[DFT (PBEsol)] CaMn2Sb2 (P-3m1), -0.8% isotropic strain within the (0001) plane: atomic volume = 24.0 A^3/atom
[GW (G₀W₀@PBE)] ice VIII (H2O): calculated minimum direct band gap = 8.882 eV; vs measured: H2O (ice, P63/mmc): optical gap 7.4 eV (ultraviolet absorption edge)